clinohedrite (CaH2O5SiZn), chlorine-for-oxygen substitution (Cl(O)) (site 5 of 5), substituted fraction x = 1/20
functional: r2SCAN meta-GGA
a-axis lattice constant: 5.209 Å
lattice parameter b: 16.18 Å
c-axis length: 5.445 Å
average distance from the impurity site to the 2 nearest atoms: 2.162 Å
ΔV_atom/V_atom: 4.955 %

(110)-oriented AuLa3S6 surface (space group P-1), 10.7 Å slab
functional: HISS+SOC
remark: doubtful: it includes the strain energy of another functional's geometry
surface energy γ: 0.61 J/m²

(0001)-oriented hexagonal H3LaO3 surface, 5.7 Å slab
functional: r2SCAN+D3(BJ)+SOC
surface energy γ: 0.86 J/m²

AlGa2P2Sb (space group Imm2)
functional: PET-MAD-S 1.6 (machine-learned potential)
Debye temperature from elastic wave velocities: 357.8 K